First-principles data

| crystal | symmetry | case | functional | remark | result |
|---|---|---|---|---|---|
| HfO₂ (hafnia) | Pca2₁ | magnesium-tantalum pair (Mg_{Hf}–Ta_{Hf}), charge 0, spin 1/2, about C1 symmetry, nucleus: Hf with 7 O at 2.02 to 2.26 Å, 2.24 Å from the atom with the most spin | HSE06 | this charge is never the stable one; the electron may be partly the host's own | Voronoi spin population of the atom -0.010 electrons; local p-channel spin population (PAW-sphere projection) -0.001 electrons; d-orbital spin population in the atom's PAW sphere -0.010 electrons |
| Fe on In's site near the interface of amorphous HfO2 on amorphous In3GaZn2O8 | - | 0.7 Å into the amorphous In3GaZn2O8 from interface 2, at a site bonded to 6 O, Fermi level at the VBM of amorphous In3GaZn2O8, against bcc Fe and tetragonal In | r2SCAN | one site in one model; includes a wider rearrangement of the stack; not checked against measurements | formation energy (q = +1) 0.05 eV |